First-principles data

With PBEsol+DMFT, we obtain for V2Pt3S4Se6 [P3m1] (-1.5% biaxial strain in the (0001) plane) a largest paramagnetic-state d-shell local moment at long times of 1.247 μB, a largest instantaneous d-electron local moment of 2.053 μB and a mass enhancement m*/m of 2.015.

With PBEsol+DMFT, we obtain for V2Sn3Te10 (vanadium tin telluride) [C2/m] a largest paramagnetic-state d-shell local moment at long times of 1.689 μB, a largest instantaneous d-electron local moment of 2.389 μB and a mass enhancement m*/m of 2.308.